First-principles data

Q: What does GGA-PBEsol give for monoclinic SnCSi₆ (space group Pm)?
A: The DOS near E_F (about ±0.4 eV) is 0.166 states/eV per atom and the excess enthalpy over a mechanical mixture of P3m1 SnSi₃ and P3m1 CSi₃ is 16.82 meV per atom.

Task: estimate the revPBE result for trigonal ordered Sn₀.₂₅Si₀.₂₅Ge₀.₅ (space group P3m1).
Answer: DOS near E_F (about ±0.4 eV) 0.070 states/eV per atom